[rVV10] krypton (Kr) in Fm-3m: E − E_hcp = 0.02 meV/atom